DFT results

| Compound | Symmetry | Case | Theory | Remark | Result |
|---|---|---|---|---|---|
| Cs2CaI4 | No. 139 | (100) surface, 6.0 Å thick film | PBEsol | - | EA 1.7 eV |
| Ba3AsPO2Se6 | No. 156 | - | MS1 | - | V/N 30 Å³/atom |
| LaAgCuGe2 | No. 119 | - | HSE06 | doubtful: it includes the strain energy of another functional's geometry | E_form -0.6 eV per atom |
| Nb13Au3 | No. 38 | neutral missing Au atom (next to 3 Au and 11 Nb), periodic cell with 32 atoms | HSE06 | - | average DOS within approximately ±0.4 eV of the Fermi level 0.720 states/eV per atom |
| YRhPt | No. 12 | substitutional Ag on the Rh site, sublattice concentration 1/12 | r2SCAN | - | a 9.271 Å; unit cell dimension b 5.378 Å; unit-cell edge length c 5.343 Å; average nearest-neighbor distance at the 6-coordinate dopant site 2.709 Å; relative change in volume per atom 0.705 % |
| SrTiPd6 | No. 123 | neutral missing Pd atom (next to 8 Pd and 4 Sr), 32-atom cell, chemical potentials of the pure elements | SevenNet-l3i5 (machine-learned potential) | - | formation enthalpy 0.5 eV |
| TiIrAl3 | No. 221 | neutral B interstitial, 30-atom cell, chemical potentials of the pure elements | MACE-MPA-0 (machine-learned potential) | - | formation enthalpy 3.0 eV |
| In5As2Sb3 | No. 44 | (100) surface, 9.0 Å thick film | r2SCAN+D3(BJ)-ATM+SOC | doubtful: it includes the strain energy of another functional's geometry | E_surf 0.6 J/m2 |
| FePtNi2 | No. 139 | neutral missing Fe atom, periodic cell with 32 atoms | HSE06 | doubtful: the cells may be in different spin or electronic states, so their differences needn't come from the stated change | average DOS within approximately ±0.4 eV of the Fermi level 0.317 states/eV per atom; spin polarisation near the Fermi level -37.72 %; total magnetic moment per cell 42.3 Bohr magnetons |
| HgAlSCl | No. 156 | - | GW (G0W0@r2SCAN) | - | computed direct band gap 3.713 eV |
| Mg6Ga2N | No. 225 | (111) surface, 14.9 Å thick film | HSE06 | - | computed band-gap energy 0.0 eV |
| V3Mo3Si2 | No. 155 | (10-10) surface, 3.9 Å thick film | HSE06 | - | computed band-gap energy 0.0 eV |
| TaAu5 | No. 38 | - | PBEsol | - | V/N 17 Å³/atom |
| TaW2 | No. 194 | - | PBEsol | - | C33 367.8 GPa; C44 65.98 GPa; νH 0.360; longitudinal sound velocity vl (polycrystalline) 4.620 km s⁻¹; vt (polycrystal) 2.162 km s⁻¹; θD from elastic constants 281.4 K |
| NiAs-type titanium(II) selenide | - | (11-20) surface, 8.4 Å thick film | v2-sregTM | - | average DOS within approximately ±0.2 eV of the Fermi level 0.848 states/eV per atom |
| Co3CuAl2 | No. 156 | (11-20) surface, 6.5 Å thick film | r2SCAN | doubtful | E_surf 1.8 J/m2 |